Simulation summary

1. C<sub>6</sub>H<sub>3</sub>F<sub>5</sub>O<sub>3</sub>Se (P-1), at 1 GPa: optPBE-vdW computed minimum direct band gap 3.325 eV